At the r2SCAN+rVV10 level, the reaction Mg-O + H2 → Mg-H + H-O of one molecule with one Mg-O bond in amorphous MgSiO3 (at one 1.91 Å bond picked for a low transition state, with the attacked Mg bonded to 5 O, and the leaving O to 1 Si and 2 Mg at angles of 88° and 170° to the bond) (remark: a learned potential made the glass; other bonds change too; the attacked bond doesn't fully break) shows a ZPVE contribution to the reaction energy ΔEr (w.r.t. the gas-phase reactant and guest-free glass) of 0.18 eV. At the r2SCAN+rVV10 level, the etch step (*Ge)2GeF2 + F2(g) → (*Ge)GeF3 + *GeF (F2 breaking the Ge-Ge back bond; once the site has reacted with 1 HF) on Ge(111), with one H on each top Ge atom (1.25 nm² cell) (remark: a ligand bridges two atoms, which the equation doesn't show; other bonds change too) shows a ZPE correction to the reaction energy (separated reactants → product) of 0.03 eV. At the r2SCAN+rVV10 level, the reaction Ta-N + HCl → Ta-Cl + H-N of one molecule with one Ta-N bond in amorphous Ta3N5 (at one 1.94 Å bond picked for a low product, with the attacked Ta bonded to 5 N, and the leaving N to 3 Ta at angles of 100° and 102° to the bond) (remark: a learned potential made the glass; other bonds change too; the molecule falls apart with no barrier; the attacked bond doesn't fully break) shows a ZPVE contribution to the reaction energy ΔEr (w.r.t. the gas-phase reactant and guest-free glass) of 0.15 eV. At the r2SCAN+rVV10 level, the reaction Si-H + NH3 → Si-NH2 + H2 of one molecule with one Si-H bond in a-Si:H with 10 at.% H (H12Si108 model) (at one representative 1.5 Å bond, attacked Si with bond lengths Si–H 1.50 Å and Si–Si 2.33, 2.35 and 2.48 Å, leaving H bonded to 1 Si) (remark: a learned potential made the glass; some cells of the glass have a lower form) shows a reaction zero-point correction ΔZPE (vs. free gas and empty glass, by-product outgassed) of -0.16 eV. According to r2SCAN+rVV10, the etch step (*Ge)(*Si)SiCl2 + Cl(g) → (*Ge)SiCl3 + *Si• (Cl• breaking the Si-Si back bond; once the site has reacted with 1 Cl2) on Si0.5Ge0.5(100) 2×1 with a single Cl bonded to each dimer atom (A = 1.22 nm² per surface cell) (remark: includes the strain of a crowded layer; one random arrangement of the alloy; the path was followed in a higher electronic state; without the halogen atom's spin-orbit coupling) has a zero-point energy correction to the reaction energy, from separated reactants to product of 0.04 eV. At the r2SCAN+rVV10 level, the ligand transfer F* + HCl → Cl* + HF, which hands Cl to the added Ga atom (originally bonded to 6 F) on GaF3(01-12) surface with one added formula unit of GaF3 (A = 2.01 nm² per surface cell) (remark: a surface atom is also pulled from its site; the product has a lower form) shows a ΔZPE of reaction (separated reactants → separated products) of 0.01 eV. At the r2SCAN+rVV10 level, the reaction O-Ta(NMe2)4* + OH → O-Ta(NMe2)3(OH)* + NMe2 (ligand's substitution by a radical; following O-H* + Ta(NMe2)5 → O-Ta(NMe2)4* + HNMe2; the grafted Ta is bonded to one O of the surface) on α-cristobalite SiO2(101) with 4.9 Q3 silanols (single Si-OH) per nm² (lateral cell area of 1.63 nm²) shows a ΔZPE of reaction (separated reactants → separated products) of 0.02 eV. At the r2SCAN+rVV10 level, the reaction SnCl3* → SnCl2* + Cl* (decomposition of an adsorbed fragment; the group's Cl moves to a surface Si atom that is three or more bonds from its site, and its Sn atom bonds to a surface Si atom that is three or more bonds from its site) at neighbouring atoms of two dimers in one row (Si-SnCl3 and Si-Cl) on otherwise clean Si(001)-2×1 (lateral cell size 2.36 nm²) (remark: a state with two lone dangling bonds may have a lower, spin-polarized form; the surface rearranged as it relaxed) shows a zero-point correction to the reaction energy of 0.02 eV. According to r2SCAN+rVV10, the reaction ZnEt* → Zn* + Et* (further dissociation; following ZnEt2 → ZnEt* + Et*; the grafted Zn is bonded to one O of the surface) on bare monoclinic ZrO2(-111) (1.33 nm² cell) has a zero-point vibrational energy (ZPVE) correction to the reaction energy of -0.02 eV. According to r2SCAN+rVV10, the reaction O-H* + InMe3 → O-InMe2* + CH4 (first ligand exchange) on hydroxylated hexagonal La2O3(0001) surface with 10.0 OH/nm² (lateral cell area of 1.20 nm²) (remark: other bonds change too) has a ΔZPE of reaction (separated reactants → separated products) of 0.02 eV. According to r2SCAN+rVV10, the etch step CCl4(g) → CCl3 (on 2 Rh) + Cl (on 3 Rh), where the CCl3 is held only through its Cl, with no bond from its C to the surface (CCl4 breaking its C-Cl bond) on clean Rh(111) surface (A = 0.99 nm² per surface cell) (remark: a far lower form of the product probably exists; r2SCAN+rVV10's magnetism here may be an artefact) has a zero-point energy correction to the reaction energy, from separated reactants to product of -0.02 eV. According to r2SCAN+rVV10, the reaction Ti-O + HBr → Ti-Br + H-O of one molecule with one Ti-O bond in amorphous-phase TiO2 (attack on the Ti of one TiO5 unit, at a 2.08 Å bond selected for a low-lying TS and product, leaving O shared by 2 Ti at an angle of 143°) (remark: a learned potential made the glass; other bonds change too; the molecule falls apart with no barrier; the attacked bond doesn't fully break) has a ZPVE contribution to the reaction energy ΔEr (w.r.t. the gas-phase reactant and guest-free glass) of 0.15 eV. According to r2SCAN+rVV10, the reaction La-O + H2 → La-H + H-O of one molecule with one La-O bond in amorphous-phase La2Si2O7 (for a single typical 2.43 Å bond, target La 8-fold coordinated by O, leaving O attached to 1 Si and 2 La at 108° and 157° to the bond) (remark: a learned potential made the glass; other bonds change too; the attacked bond doesn't fully break) has a ZPVE contribution to the reaction energy ΔEr (w.r.t. the gas-phase reactant and guest-free glass) of 0.23 eV. According to r2SCAN+rVV10, the reaction In(CH3)3(g) → In(CH3)2* + CH3* (dissociative adsorption) at two atoms of one trimer (bare As and bare As) on bare InAs(111)B surface in its (2×2) phase (lateral cell area of 1.92 nm²) (remark: other bonds change too) has a zero-point energy correction to the reaction energy from the separated reactants to the product of 0.10 eV. According to r2SCAN+rVV10, the etch step *TaOCl + *Cl → TaOCl2(g) (the Ta is an adatom, and takes Cl from the terrace) on Ta(110) with a terrace Cl density of 3.3 per nm² (A = 1.23 nm² per surface cell) (remark: the open-shell product is less sure) has a ZPE correction to ΔEr to the separated products of -0.03 eV. At the r2SCAN+rVV10 level, the reaction In-O + HF → In-F + H-O of one molecule with one In-O bond in amorphous-phase InGaZnO4 (site: one bond selected for low TS energy, length: 2.12 Å, attacked In neighbours: 6 O, leaving O neighbours: 1 Zn + 2 In, angles to the bond at O: 116°, 138°) (remark: a learned potential made the glass; other bonds change too; the molecule falls apart with no barrier; the attacked bond doesn't fully break) shows a ZPVE contribution to the reaction energy ΔEr (w.r.t. the gas-phase reactant and guest-free glass) of 0.11 eV. According to r2SCAN+rVV10, the etch step *AlF + HF(g) → *AlF-F + H (on 1 O), where F is shared with Al (HF splitting its H-F bond; once the site has reacted with 1 HF) on clean α-Al2O3(1-102) surface (1.22 nm² slab model) has a ZPE correction to the reaction energy (separated reactants → product) of 0.14 eV. According to r2SCAN+rVV10, the ligand transfer Cl* + Hhfac → hfac* + HCl, which hands hfac to a top Ga atom (originally bonded to 3 N and 2 Cl) on GaN(0001) with 3 Cl per 4 outermost Ga atoms (A = 1.05 nm² per surface cell) (remark: other bonds change too; the polar slab has an unscreened field) has a ΔZPE of reaction (separated reactants → separated products) of -0.16 eV. According to r2SCAN+rVV10, the reaction Te-O + H2O → Te-OH + H-O of one molecule with one Te-O bond in amorphous TeO2 (at one 1.88 Å bond picked for a low product, with the attacked Te bonded to 3 O, and the leaving O to 2 Te at an angle of 129° to the bond) (remark: a learned potential made the glass; the molecule splits at another bond first; the attacked bond doesn't fully break) has a ZPVE contribution to the reaction energy ΔEr (w.r.t. the gas-phase reactant and guest-free glass) of 0.11 eV. At the r2SCAN+rVV10 level, the reaction Sn-O + HF → Sn-F + H-O of one molecule with one Sn-O bond in amorphous-phase ZnSnO3 (at a representative 2.08 Å Sn–O bond, with the attacked Sn coordinated by 6 O, and the leaving O by 2 Zn and 2 Sn at 100°, 102° and 129° to that bond) (remark: a learned potential made the glass; other bonds change too; the molecule falls apart with no barrier; the attacked bond doesn't fully break; includes a lasting rearrangement of the glass) shows a ZPVE contribution to the reaction energy ΔEr (w.r.t. the gas-phase reactant and guest-free glass) of 0.12 eV. According to r2SCAN+rVV10, the reaction Ru(EtCp)2 → Ru(EtCp)* + EtCp* (dissociative adsorption) on Ir(111) clean surface (lateral cell area of 1.02 nm²) has a zero-point energy correction to the reaction energy from the separated reactants to the product of -0.06 eV. At the r2SCAN+rVV10 level, the reaction Nb-O + HBr → Nb-Br + H-O of one molecule with one Nb-O bond in amorphous-phase Nb2O5 (a single typical 1.91 Å bond between the attacked Nb (bound to 5 O) and the leaving O (bound to 2 Nb, bond angle 151°)) (remark: a learned potential made the glass; other bonds change too; the molecule splits at another bond first; the attacked bond doesn't fully break) shows a ZPVE contribution to the reaction energy ΔEr (w.r.t. the gas-phase reactant and guest-free glass) of 0.15 eV. According to r2SCAN+rVV10, the reaction B-N + HBr → B-Br + H-N of one molecule with one B-N bond in amorphous SiBCN with 8% H (modelled as Si28B24N54C8H10) (at one 1.46 Å bond picked for a low transition state, with the attacked B bonded to 2 N and 1 C, and the leaving N to 1 B and 2 Si at angles of 109° and 114° to the bond) (remark: the glass is a bond-switching model; this glass's gap and easiest reactions may be those of defects; the molecule falls apart with no barrier; the attacked bond doesn't fully break) has a ZPVE contribution to the reaction energy ΔEr (w.r.t. the gas-phase reactant and guest-free glass) of 0.16 eV.